Hf(HCl)(NH)Cl₃ adsorbed on the Hf/N-terminated HfN(100) surface | rev-vdW-DF2 (remark: some starts fell apart, so it may be short-lived) | minimum adsorbate–surface Hf–N distance: 2.13 Å | shortest Hf_ads–Hf_surf distance: 3.08 Å | minimum adsorbate–surface Cl–Hf distance: 2.61 Å | minimum adsorbate–surface N–Hf distance: 2.12 Å | largest Hf-Cl bond length inside the adsorbate: 2.86 Å | intra-adsorbate Cl–H bond length: 1.30 Å